Simulation summary

Nd2Fe17N3 in R-3m was studied in r²SCAN (remark: 4f moments left out), where its energy of antiparallel relative to parallel spins with identical cell and atomic positions equals 160.8 meV per magnetic atom, its shift in FM stabilisation energy relative to antiparallel order for each 1% of volume expansion equals 0.79 meV per magnetic atom, its local moment size ratio mFM/m_AFM equals 1.04 and its relative volume excess of the ferromagnetic state over the antiparallel spin state equals 0.50 %. Within r²SCAN, YMgCo2Ni2 in Imm2 is found to have an energy of antiparallel relative to parallel spins with identical cell and atomic positions of 43.4 meV per magnetic atom, a shift in FM stabilisation energy relative to antiparallel order for each 1% of volume expansion of 0.38 meV per magnetic atom, a local moment size ratio mFM/m_AFM of 1.08 and a relative volume excess of the ferromagnetic state over the antiparallel spin state of 0.12 %.